Calculated properties

Within TPSS, InAl3O6 (space group Cm) (+1.6% biaxial strain in the (010) plane) is found to have a calculated band gap of 3.19 eV.